Computed values

| formula | case | theory | remark | zirconium 3d5/2 core-electron binding energy shift (ΔCEBE) from the same level in the substrate [eV] |
|---|---|---|---|---|
| bare monoclinic ZrO2(001) | surface Zr atom (bonded to 5 O; 0.9 Å below the surface's top heavy atom; one of 4 alike) | PBEsol ΔSCF on r2SCAN+rVV10 geometries | its lab check passed, but had no case like this; the surface is metastable, as it has a lower form; less sure for a transition metal in a compound | -0.01 |